Computed values

Q: What does PBEsol give for NaAgI6 in P-1 (+0.75% biaxial strain parallel to (001))?
A: The me* is 0.80 mₑ.

Q: What does PBEsol give for MgY2HfO6 in R-3?
A: The me* is 0.61 mₑ.